We ran r2SCAN+D3(BJ) on cubic CdO2 and found that its total (electronic + ionic) dielectric constant is 9. We ran DFT (r2SCAN) on Cl6CsFrTi in No. 216 and found that its total (electronic + ionic) dielectric constant is 6. When CuO2Y in No. 12 is calculated with DFT (r2SCAN), the total (electronic + ionic) dielectric constant is 10. When Ga3AlP2As2 in Pmm2 (at 1.5 GPa) is calculated with DFT (r2SCAN), the total (electronic + ionic) dielectric constant is 11. When BrCl5LuRb3 in No. 1 is calculated with DFT (r2SCAN), the total (electronic + ionic) dielectric constant is 6. We ran DFT-PBEsol on S2Si in No. 154 and found that its total (electronic + ionic) dielectric constant is 9. When Mg3S2Te2Zn in No. 5 is calculated with DFT (r2SCAN), the total (electronic + ionic) dielectric constant is 8. We ran DFT (r2SCAN) on B2BaMgO6Sr in No. 8 and found that its total (electronic + ionic) dielectric constant is 11.